{"compound": "tetragonal Ag2ZnGeS4", "space_group": "#121", "method": "PBEsol", "lowest optical-branch frequency at the BZ center (negative for an imaginary mode) [1/cm]": 48.83}
{"compound": "rhombohedral ordered In0.6Al0.4As0.2Sb0.8", "space_group": "#160", "system": "-1.5% biaxial strain in the (0001) plane, other dimensions held", "method": "SevenNet-l3i5 (machine-learned potential)", "E_strain [meV per atom]": 4.639, "mean biaxial stress (tension positive) [GPa]": -1.567}